First-principles data

[r2SCAN on HSE06 geometries] cubic Y2O3, Cu_Y center, charge 0, spin 1, on the Y site with 6 O at a mean 2.28 Å, about S6 symmetry, nucleus: Cu with 6 O at 2.13 Å, part of the defect and with the most spin (remark: transition-metal guests' couplings missed their lab check; much of the isotropic part may be the PAW potential's error; the orbital term is left out, and may be large): isotropic hyperfine coupling constant a_iso for ⁶³Cu = -255 MHz